r2SCAN meta-GGA predicts that CaNi₂Sn₂ (I4/mmm, no. 139) has a reflectance (450 nm) of 42 %, a reflectance (550 nm) of 41 %, a reflectance (633 nm) of 38 % and a reflectance (650 nm) of 39 %.
r2SCAN+rVV10 gives Au₂SnTe₃ (Imm2, no. 44) a resistivity times mean free path along worst axis of 138 ×10⁻¹⁶ Ω m².
r2SCAN meta-GGA predicts that antiperovskite La₃InC has a colour CIELAB (L*) of 76, a colour CIELAB (a*) of 3, a colour CIELAB (b*) of 5 and a colour CIELAB (C*) of 6.
r2SCAN meta-GGA predicts that Y2CrIr3 (R-3m) has a largest spin moment within a sphere of 2.45 μB.